{"formula": "cubic CaV7O12", "sg": "Im-3", "xc": "r2SCAN meta-GGA", "reflectance at 589 nm [%]": 5.272, "589 nm refractive index": 1.560, "optical constant k at λ = 589 nm": 0.183, "193 nm refractive index": 1.951, "optical constant k at λ = 193 nm": 1.253}